Simulation summary

Task: estimate the LDA+SOC result for orthorhombic Ba2Cu3S5 (Cmmm, no. 65).
Answer: density of states within about 0.2 eV of the Fermi energy 0.356 states/eV per atom

Task: estimate the HISS result for AgAu5Zn2 (I4/mmm).
Answer: density of states within about 0.2 eV of the Fermi energy 0.251 states/eV per atom

Q: What does HSE06 give for In2O (P63mc) (on the lattice of Sc2O)?
A: The density of states within about 0.2 eV of the Fermi energy is 0.253 states/eV per atom.

Q: What does LDA give for TiIn (Pmma) (remark: doubtful: the average over energy may be far from the value at the Fermi level itself, and can even change the other way)?
A: The density of states within about 0.2 eV of the Fermi energy is 1.154 states/eV per atom.

Task: estimate the r2SCAN result for tetragonal MgFeNi2C (P4/mmm, no. 123).
Answer: density of states within about 0.2 eV of the Fermi energy 0.570 states/eV per atom, spin polarization around the Fermi energy 14.13 % and largest on-site spin moment 2.393 μ_B

Q: What does PBEsol give for trigonal Mg2Ti4CN (P-3m1, no. 164)?
A: The density of states within about 0.2 eV of the Fermi energy is 0.709 states/eV per atom, the Voigt–Reuss–Hill shear modulus is 61.76 GPa, the aggregate Young's modulus Y (VRH) is 155.5 GPa, the c11 is 246.9 GPa, the c12 is 74.85 GPa and the c13 is 33.88 GPa.

Q: What does HSE06 give for orthorhombic AlCu (Cmcm, no. 63) (using the SnCu cell parameters)?
A: The density of states within about 0.2 eV of the Fermi energy is 0.376 states/eV per atom and the average vF is 11.17 10⁵ m/s.

Task: estimate the HSE06 result for orthorhombic LaNiO3 (Imma, no. 74) (applied [010]–[001] shear of +2.25%).
Answer: density of states within about 0.2 eV of the Fermi energy 0.176 states/eV per atom, strain-induced change in total energy 1.667 meV atom⁻¹ and τ_shear 2.150 GPa

Task: estimate the PBEsol result for rhombohedral Ba2AuCu (R3m, no. 160) (+1.2% axial strain in the [1-100] direction).
Answer: density of states within about 0.2 eV of the Fermi energy 0.669 states/eV per atom, average vF 3.514 10⁵ m/s, strain-induced change in total energy 0.571 meV atom⁻¹ and uniaxial normal stress (compression negative) 0.435 GPa

Task: estimate the MVS result for orthorhombic BaNiAs2 (Cmcm, no. 63).
Answer: density of states within about 0.2 eV of the Fermi energy 0.382 states/eV per atom

Q: What does r2SCAN give for rhombohedral SrTaN2 (R-3m, no. 166) (using the CaTaN2 cell parameters)?
A: The density of states within about 0.2 eV of the Fermi energy is 0.323 states/eV per atom, the average vF is 5.948 10⁵ m/s, the direction-averaged ωp is 5.388 eV, the intraband plasma energy for polarisation parallel to the basal plane is 5.662 eV, the unscreened plasma frequency along c is 4.793 eV and the direction-averaged ρλ is 11.35 10⁻¹⁶ Ω m².

Task: estimate the WC result for HfNbNi (Ima2).
Answer: density of states within about 0.2 eV of the Fermi energy 1.023 states/eV per atom